DFT results

| Compound | Symmetry | System | Method | Remark | Result |
|---|---|---|---|---|---|
| bare InAs(110) surface | - | reaction H2S(g) → SH* + H* (dissociative adsorption; SH goes to the In atom and H to the As atom) at two bonded surface atoms (bare In and bare As), A = 1.57 nm² per surface cell | transition-state theory on HSE06-D3(BJ)//r2SCAN+rVV10 | r2SCAN+rVV10 missed its lab check on barriers | log10 of the rate in s⁻¹ per unoccupied site for gas-phase reactant at 1 Torr crossing the barrier at 400 °C 1.2; log10 of the rate in s⁻¹ per unoccupied site for gas-phase reactant at 1 Torr crossing the barrier at 550 °C 1.5; log10 of the rate in s⁻¹ per unoccupied site for gas-phase reactant at 1 Torr crossing the barrier at 700 °C 1.7; log10 of the surface reaction rate constant in s⁻¹, starting from the adsorbed state, at 400 °C 5.5; log10 of the surface reaction rate constant in s⁻¹, starting from the adsorbed state, at 550 °C 6.8; log10 of the surface reaction rate constant in s⁻¹, starting from the adsorbed state, at 700 °C 7.8 |
| amorphous oxide of In and Ga in the atomic ratio 1:2 | - | H atom (of a hydroxyl; nearest O at 0.984 and 1.72 Å; its O has Ga at 1.94 Å (which has 4 O), In at 2.13 Å (6 O)) at interstitial H (charge -1; as a hydroxyl; nearest metals Ga at 2.5 Å, In at 2.6 Å, Ga at 2.8 Å, In at 2.9 Å and Ga at 2.9 Å) | HSE06 on r2SCAN geometries | such values missed their lab check, which had only other elements; a learned potential made the glass; metals trap two of the electrons, and in HSE06 such forms are almost never as stable as charge +1; includes a lasting rearrangement of the glass | electric quadrupole coupling constant C_Q of the ²H nucleus 0.231 MHz; quadrupolar asymmetry parameter ηQ 0.10 |
| SiH3CH3* splitting into CH3* and SiH3* on the (111) facet of C54-TiSi2, Si-terminated, with 8.8 Si per nm² preadsorbed | - | in-plane cell area 1.36 nm² | harmonic transition-state theory on rev-vdW-DF2 | this method missed its lab check on clean surfaces' barriers | log10 of the rate constant of the forward reaction in s⁻¹ at 200 °C -5.4; log10 of the rate constant of the forward reaction in s⁻¹ at 300 °C -2.5; log10 of the rate constant of the forward reaction in s⁻¹ at 400 °C -0.4; log10(k_rev/s⁻¹) at 300 °C, per site at unit coverages -7.1; log10 of the reaction probability per gas-surface collision at 300 °C -14.8 |
| GaN | - | B_{Ga}–P_{N} complex, charge 0, Cs symmetry, local vibrational mode: the highest of 7 | r2SCAN meta-GGA | - | ¹¹B→¹⁰B isotope shift of the harmonic frequency for the defect's B atom 28.5 cm⁻¹ |
| V2N | P-31m | Ge on N's site, the lowest of the inequivalent sites, rich limits set by the pure elements or spontaneous vacancies, ignoring other compounds | optB86b-vdW on r2SCAN geometries | not checked against measurements | heat of solution of bulk germanium at the V-rich limit 3.15 eV; heat of solution of bulk germanium at the N-rich limit 6.44 eV |
| interstitial O near the interface of HfO2/SiO2 on Si(001) | - | 0.9 Å into the amorphous HfO2 from interface 2, the first interface of SiO2 with HfO2, bonded to 1 Hf + 1 O + 1 Si at charge 0, bonded to 1 Hf + 2 Si at charge -2 | HSE06 hybrid DFT | one site in one model | M_tot (spin) for charge state 0 0.00 Bohr magnetons; closest-neighbor bond length of the O atom, to another O, charge state 0 1.421 Å; net atomic charge on the O atom from IAO population analysis, charge state 0 -0.45 e |
| oxygen vacancy occupied by two hydrogen atoms in low-density amorphous InGaZnO4 (5.53 g/cm³) | - | mean of the values at the individual sites | HSE06 (relaxed in HSE06) + transition-state theory with r2SCAN prefactors | a learned potential made the glass; not checked against measurements | log10 of the rate per second for two metal-bound H converting to H2, lowest-barrier path, charge 0, at 100 °C -4.8; log10 of the rate per second for two metal-bound H converting to H2, lowest-barrier path, charge 0, at 250 °C 0.4; log10 of the rate per second for two metal-bound H converting to H2, lowest-barrier path, charge 0, at 400 °C 3.3 |
| aqueous cleavage of the Ga-O bond of Ga(OH)2(H2O)-OIn(OH)2(H2O) (a cluster model of an oxide of In, Ga, Zn or Sn, such as IGZO or ITO) by H2O2 (keeping its O-O bond) | - | 3 added explicit waters, c(etchant) = 1 mol/L, via initial addition of the new group to the metal | PBE0-D3(BJ)/SMD//B3LYP-D4 | this method missed its lab check; includes the metal's uptake of water; the metal may hold too few waters; forms with a further bridge, which can be much lower, were left out | Gibbs energy change ΔG for forming the prereaction complex from the separated reactants at 25 °C -41.5 kJ/mol; ΔG_TS1 referenced to the separate reactants (Ga–O bond making and H transfer, T = 25 °C) -20.3 kJ/mol; relative free energy of the pre-cleavage intermediate carrying a new non-aqua ligand on the metal (25 °C, sum of isolated reactants set to zero) -34.8 kJ/mol; G_rel(TS2) at 25 °C (Ga–O bond rupture, isolated reactants = 0) 4.7 kJ/mol |
| oxygen vacancy in amorphous In–Ga–O (In:Ga = 2:1) | - | independent structural model 4 with 180 atoms | HISS | a learned potential made the glass; not checked against measurements; the highest saddle's energy is only estimated | migration energy for long-range transport measured from the global-minimum site, charge state +2 1.43 eV |
| RuO4/monolayer WS2, freestanding | - | adsorbed without dissociation, 0.72/nm² | rev-vdW-DF2//r2SCAN+rVV10 | not checked against measurements | adsorption energy (negative if bound) -0.34 eV |
| reaction AlH3(N(CH3)3)* → AlH3* + N(CH3)3* on Al-terminated RuAl(100) precovered with 22.3 Ru per nm² | - | in-plane cell area 1.07 nm² | harmonic transition-state theory on optB88-vdW//rev-vdW-DF2 | the same calculation in rev-vdW-DF2 missed its lab check on clean surfaces' barriers; the layer has a lower arrangement that the search missed; the program warned about an electronic state; the layer is metastable; may be too fast, as any rise to the separated fragments isn't counted | log10 of the reaction probability per gas-surface collision at 300 °C 0.0 |
| O2 adsorbed on hydroxylated monoclinic ZrO2(001), with 7.5 bridging OH per nm² | - | coverage 0.93 per nm², intact | ωB97M-V//r2SCAN+rVV10 | not checked against measurements | adsorption energy (negative if bound) -0.19 eV |
| MgF2(110) | - | ligand transfer F* + Sn(acac)2 → acac* + SnF(acac), which hands acac to a top Mg atom (originally bonded to 5 F), 1.58 nm² cell | r2SCAN+rVV10 | this method missed its lab check on barriers; a lower path may exist; crowded by its periodic images; the saddle may be that of another motion | ΔE‡ from an intermediate 0.92 eV; ETS − E_separated reactants -0.93 eV; energy barrier of the back reaction from an intermediate 0.45 eV |
| bare a-Al2O3 | - | C atom (in C2H5S; bonded to 3 H and C) of reacted EtSH (split into C2H5S (on Al) and H (on O)), surface coverage 0.90 nm⁻² | r2SCAN+rVV10 | one small patch, and a learned potential made the glass; other products may be lower | shortest C-H bond distance 1.09 Å; maximum C–H bond length 1.10 Å; d(C–C) 1.52 Å; height h above the top non-H atom of the adsorbate-free slab 1.7 Å |
| monoclinic (P21/c) Hf0.5Zr0.5O2 with Ge on 3.12% of the cation sites and Ce on 3.12% of the cation sites | - | stress-free, one quasi-random Hf15Zr15GeCeO64 cell | DFT-LDA | not checked against measurements | smallest of the three pseudocubic lattice parameters 5.075 Å; second-longest pseudocubic lattice parameter 5.146 Å; longest pseudocubic lattice constant 5.259 Å |
| a-In2O3 | - | reaction In-O + H2 → In-H + H-O of one molecule with one In-O bond, typical-bond average, N = 3 | r2SCAN+rVV10 | this method missed its lab check on reaction energies; a learned potential made the glass; the search is unsure in glasses with a metal; reducing the cations instead may be far more favourable | ΔE_rxn (vs. free molecule + empty glass, negative = favourable) 1.10 eV |